First-principles data

We ran HSE06 on r2SCAN geometries on an In atom (with a share of the trapped electrons; neighbours O at 2.07, 2.15 and 2.27 Å; nearest metal In at 2.75 Å; 3.99 Å from the defect) at interstitial H (charge -1; as a hydroxyl; nearest metals In at 2.6 Å, In at 2.7 Å, In at 2.7 Å, In at 2.9 Å and In at 2.9 Å) in amorphous In₂O₃ (remark: such values missed their lab check, which had only other elements; a learned potential made the glass; metals trap two of the electrons, and in HSE06 such forms are almost never as stable as charge +1; includes a lasting rearrangement of the glass) and found that its quadrupole coupling C_Q of ¹¹⁵In is 350 MHz and its field-gradient asymmetry η is 0.48. We ran LAK on r2SCAN geometries on an In atom (with a share of the trapped electrons; neighbours O at 2.08, 2.16, 2.16 and 2.51 Å; nearest metal Ga at 2.71 Å; 1.9 Å from the defect) at an O vacancy (charge 0; the missing O was bonded to 2 In and 2 Ga; nearest metals In at 1.9 Å, Ga at 1.9 Å, Ga at 2.4 Å, In at 2.4 Å and In at 3.6 Å) in amorphous In-Ga-Zn-O (In:Ga:Zn = 2:3:1) (remark: such values missed their lab check, which had only other elements; a learned potential made the glass) and found that its quadrupole coupling C_Q of ¹¹⁵In is -198 MHz and its field-gradient asymmetry η is 0.45. We ran HSE06 on r2SCAN geometries on an In atom (bonded to 5 O; to 6 O without the defect; 2.70 Å from the defect) at an O vacancy holding one H (charge -1; as H on metal; the missing O was bonded to 3 In and 1 Zn; nearest metals In at 1.6 Å, In at 2.0 Å, Zn at 2.3 Å, In at 2.7 Å and In at 3.6 Å) in amorphous In-Zn mixed oxide with a molar In-to-Zn ratio of 1:3 (remark: such values missed their lab check, which had only other elements; a learned potential made the glass; it may ionize in a larger cell; metals trap two of the electrons, and in HSE06 such forms are almost never as stable as charge +1) and found that its quadrupole coupling C_Q of ¹¹⁵In is -260 MHz. When an In atom (bonded to 6 O; 3.82 Å from the defect) at an O vacancy (charge 0; the missing O was bonded to 1 In and 2 Zn; nearest metals Zn at 1.6 Å, Zn at 1.6 Å, In at 1.8 Å, In at 3.1 Å and In at 3.6 Å) in amorphous In-Zn mixed oxide with a molar In-to-Zn ratio of 5:1 is calculated with HSE06 on r2SCAN geometries (remark: such values missed their lab check, which had only other elements; a learned potential made the glass), the quadrupole coupling C_Q of ¹¹⁵In is -243 MHz.